Calculated properties

HfS6Zr2 (space group C2/m), sheet, 2 monolayers
functional: HSE06@PBE
electron affinity (EA): 4.9 eV

B2 cesium iodide, (110) surface, slab thickness = 15.9 Å
functional: PBE+D3(BJ)
electron affinity (EA): 1.4 eV
experiment: CsI (Pm-3m): electron affinity 0.1 eV

CaHF (calcium hydride fluoride) (space group F-43m), (110) surface, slab thickness = 5.8 Å
functional: PBEsol
electron affinity (EA): 0.9 eV

KAsF6 (potassium hexafluoroarsenate) (space group R-3), (11-20) surface, slab thickness = 7.4 Å
functional: PBEsol
electron affinity (EA): 4.3 eV

In2O3 (indium(III) oxide), (0001) film, ≈10 Å thick, In → Ga substitution at the outermost In sites
functional: PBEsol
electron affinity (EA): 5.4 eV

2H-SnS2 (space group P-3m1), sheet, 3 layers
functional: HSE06@PBE
electron affinity (EA): 5.0 eV
experiment: SnS2 (P-3m1): electron affinity 4.16 eV (single crystal, 300 K, slight surface contamination, possible band bending, XPS and IPES)

WZ aluminum arsenide, (10-10) surface, slab thickness = 3.5 Å
functional: revPBE
electron affinity (EA): 2.8 eV
experiment: AlAs (F-43m): electron affinity 3.56 eV

ordered GaTe0.5Se0.5 (space group P3m1), sheet, number of layers: 1
functional: PBE+D3+SOC
remark: doubtful
electron affinity (EA): 4.1 eV

AlN3Sc2 (space group Immm), (001) surface, slab thickness = 18.3 Å
functional: PBEsol
electron affinity (EA): 2.8 eV

As4Ga3In2P (space group I-4m2), (100) surface, slab thickness = 6.1 Å
functional: TPSS
electron affinity (EA): 4.7 eV

InGaS2 (space group P-3m1), sheet, 4 layers
functional: LDA
electron affinity (EA): 4.8 eV

β-GaSe (space group P63/mmc), sheet, 3 layers
functional: PBE0@PBE
electron affinity (EA): 3.4 eV
experiment: GaSe (phase not stated): electron affinity 3.35 eV

Nb2O5 (space group Pmmn), (010) surface, 19.3 Å film
functional: r²SCAN
electron affinity (EA): 4.5 eV
experiment: Nb2O5 (phase not stated): electron affinity 4.25 eV

LiMgN, (101) film, about 12 Å thick
functional: rev-vdW-DF2
electron affinity (EA): 2.3 eV

Al2NP (space group P3m1), (11-20) surface, 7.0 Å film
functional: PBE+D3
electron affinity (EA): 3.8 eV

GeSb2Te4 (GST124) (space group R3m), sheet, 2 monolayers
functional: r²SCAN
remark: doubtful
electron affinity (EA): 5.1 eV

alpha-As2Te3 (space group C2/m), (100) surface, 20.9 Å film
functional: HSE06@PBE
electron affinity (EA): 4.2 eV

titania(B), (100) surface, slab thickness = 11.7 Å
functional: HSE06
electron affinity (EA): 4.2 eV
experiment: TiO2 (phase not stated): electron affinity 3.9 eV

Sr2GaTaO6 (strontium gallium tantalate) (space group I4/m), (100) surface, slab thickness = 11.1 Å
functional: PBEsol
electron affinity (EA): 2.6 eV

Al2As5GaIn2 (space group R3m), (11-20) surface, slab thickness = 6.2 Å
functional: PBEsol
electron affinity (EA): 4.8 eV

MgBeO2 (space group P3m1), (11-20) surface, 13.5 Å film
functional: r²SCAN
electron affinity (EA): 1.4 eV

ordered Sn0.5Ge0.5S (space group Pmc21), sheet, 4 monolayers
functional: LDA
remark: doubtful
electron affinity (EA): 4.9 eV

CsCl-type potassium iodide, (110) surface, slab thickness = 6.1 Å
functional: r²SCAN+D4
electron affinity (EA): 1.5 eV
experiment: KI (Fm-3m): electron affinity 1.1 eV

PbF2 (lead(II) fluoride) (space group Fm-3m), (111) surface, slab thickness = 3.5 Å
functional: PBE
electron affinity (EA): 3.3 eV

orthorhombic cesium lead tribromide, (010) surface, slab thickness = 9.1 Å
functional: PBEsol
electron affinity (EA): 2.7 eV

ordered Cs0.5K0.5Br (space group R-3m), (11-20) surface, slab thickness = 5.0 Å
functional: WC
electron affinity (EA): 1.5 eV

MgHgZnS3 (space group P3m1), (11-20) surface, 7.9 Å film
functional: PBEsol
electron affinity (EA): 4.2 eV

BrCl2K3 (space group Immm), (001) surface, slab thickness = 13.8 Å
functional: PBE+D3
electron affinity (EA): 1.5 eV

Cs2O (space group R-3m), (11-20) surface, 4.3 Å film
functional: r²SCAN
electron affinity (EA): 0.9 eV
experiment: Cs2O (R-3m): electron affinity 0.6 eV

Zr3HfSe8, sheet
functional: r²SCAN
remark: doubtful
electron affinity (EA): 4.9 eV

moncheite (platinum ditelluride), (10-10) surface, slab thickness = 3.5 Å
functional: PBEsol
electron affinity (EA): 4.3 eV

TlSe-type TlInS2 (space group I4/mcm), (100) surface, 7.7 Å film
functional: r²SCAN
electron affinity (EA): 4.6 eV